B1 TiC, (001) surface plane, 8.6 Å film; PBEsol; N(E) within ~0.2 eV of EF 0.163 states/eV per atom
hexagonal NbSe2 [P6_3/mmc], two-dimensional structure, 2 layers; PBE+D3(BJ); N(E) within ~0.2 eV of EF 0.749 states/eV per atom
L12 PtFe3, (111) surface plane, 6.5 Å film; PBEsol; N(E) within ~0.2 eV of EF 1.268 states/eV per atom; DOS spin polarization near EF -79.75 %; maximum site-projected spin moment 2.956 μ_B
Ti2Ag [I4/mmm], (001) surface, 17.9 Å film; PBE; N(E) within ~0.2 eV of EF 1.348 states/eV per atom
Pt2Mo-type VNi2 [Immm], (100) surface plane, 5.0 Å film; LDA; N(E) within ~0.2 eV of EF 1.545 states/eV per atom
orthorhombic FeCoB2 [Pmn2_1], (100) surface plane, 9.0 Å film; PBEsol; N(E) within ~0.2 eV of EF 0.602 states/eV per atom; DOS spin polarization near EF -57.06 %; maximum site-projected spin moment 1.860 μ_B
CoFe [P-6m2], (11-20) surface, 7.5 Å film; PBEsol (remark: not the ground state); N(E) within ~0.2 eV of EF 0.951 states/eV per atom; maximum site-projected spin moment 2.950 μ_B
fluorite-type CoSi2, (110) surface plane, 15.0 Å film; PBEsol; N(E) within ~0.2 eV of EF 0.448 states/eV per atom
4H-Ag [P63/mmc], (0001) surface, 11.8 Å film; MS2; N(E) within ~0.2 eV of EF 0.288 states/eV per atom
tetragonal KNi2Se2 [I4/mmm], (100) surface plane, 7.7 Å film; PBEsol; N(E) within ~0.2 eV of EF 1.037 states/eV per atom
TaMo, (010) surface slab, about 14 Å thick ({110} on the underlying cubic axes), with Ti for the outermost Ta; PBE; N(E) within ~0.2 eV of EF 0.993 states/eV per atom
cubic Au [Im-3m], (110) surface plane, 4.7 Å film; PBE; N(E) within ~0.2 eV of EF 0.341 states/eV per atom
trigonal PdTe2 [P-3m1], (11-20) surface plane, 6.1 Å film; r2SCAN; N(E) within ~0.2 eV of EF 0.382 states/eV per atom
Pd3In, (100) surface slab, about 8 Å thick ({110} on the underlying tetragonal axes), with Tl for the outermost In; PBEsol; N(E) within ~0.2 eV of EF 0.627 states/eV per atom
tetragonal MoGeSi [I4mm], (110) surface plane, 11.5 Å film; LDA; N(E) within ~0.2 eV of EF 0.546 states/eV per atom
cubic CaCd3 [Pm-3m], (111) surface plane, 13.2 Å film; revPBE (remark: doubtful); N(E) within ~0.2 eV of EF 0.530 states/eV per atom